GeSb2Se4 [R-3m, #166]
functional: PET-OMAD-S (machine-learned potential)
remark: doubtful: it relaxed to a cell whose proportions differ from the given one's by over 8%
Hill shear modulus: 13.88 GPa
E_Hill: 38.20 GPa
C11: 73.41 GPa
C12: 37.36 GPa
C13: 46.06 GPa
C33: 57.13 GPa

ordered In0.5Ga0.5Se [C2/m, #12], freestanding sheet, 1L
functional: PBE+D3(BJ)
energy of cleavage: 0.41 J m-2